First-principles data

Crystal & Symmetry & Theory & Bulk modulus B$_{0}$ [GPa] \\
\hline
monoclinic Pt$_{17}$PdS$_{36}$ & P2/m & r2SCAN+rVV10 & 50 \\